DFT results

[r²SCAN+rVV10] MnZn7In16Sn8Sb31I (P1): energy of formation = -0.1 eV per atom
[r²SCAN, against HSE06's band edges] Zn2SnGeAs4 (I-4), interstitial H: defect's donor level, below the conduction-band bottom = 0.09 eV, defect's deepest level, from the nearer band edge = 0.09 eV, defect's acceptor level, above the valence-band top = 0.78 eV, formation energy of interstitial H⁺ at the valence-band top = 1.18 eV